Calculated properties

Within r²SCAN, tetragonal Hf4CuGa in I422, tetragonal (with the lattice vectors of Ta4CuGa) is found to have a lowest optical phonon at the zone centre (negative if imaginary) of 75.86 cm⁻¹.
YCoAl2 in Cmcm (+0.5% uniaxial strain along [100]) was studied in r²SCAN (remark: without LO-TO splitting), where its highest zone-center phonon equals 358 cm-1.
hcp Pd in P63/mmc was studied in PET-OMAD-S (machine-learned potential), where its bulk modulus equals 196 GPa. Measurements on Pd (Fm-3m) find a bulk modulus of 195 GPa (corrected for zero-point effects).
Within r²SCAN, CsKPb2O3 in C2 is found to have a volume of 25 Å³/atom.
monoclinic Rb2NaGaI4 in P2/m, monoclinic (with the lattice vectors of K2NaGaI4) was studied in HSE03, where its calculated smallest direct gap equals 3.627 eV.
Within HSE12, hexagonal Fe3GaZn2 in P6/mmm, hexagonal (remark: not the ground state) is found to have a density of states within about 0.4 eV of the Fermi level of 0.355 states/eV per atom and a largest spin moment on one atom of 3.002 μB.
Within r²SCAN, cubic inverse perovskite Sr3GeO is found to have a lowest optical phonon at the zone centre (negative if imaginary) of 70.16 cm⁻¹.
Within r²SCAN, cubic LiRhPdZn in F-43m, cubic is found to have a formation energy of -0.4 eV/atom.
monoclinic sodium hafnate in C2/c, monoclinic was studied in r2SCAN+D3(BJ), where its formation energy equals -2.8 eV/atom.
Within r²SCAN, rhombohedral Mg2Cd5S7 in R3m, rhombohedral is found to have a formation energy of -1.1 eV/atom.
cubic beryllium peroxide in Pa-3, cubic was studied in r2SCAN+D3(BJ)-ATM, where its calculated smallest direct gap equals 5.140 eV.
Within PET-OMat-S+D3(BJ) (machine-learned potential), gamma-indium(II) selenide (under biaxial strain of +1.2% in the (0001) plane) is found to have a lowest optical phonon at the zone centre (negative if imaginary) of 42.93 cm⁻¹.